Simulation summary

formula & case & functional & remark & electric quadrupole interaction constant C_Q(⁶⁷Zn) [MHz] & quadrupolar asymmetry parameter η_Q \\
\hline
amorphous InGaZnO4 quenched at 3 K/ps & Zn atom (bonded to 4 O at 1.90 to 2.12 Å), sample 7, generated by quenching, no defect introduced & r²SCAN & such values missed their lab check; a learned potential made the glass & 23.2 & 0.57 \\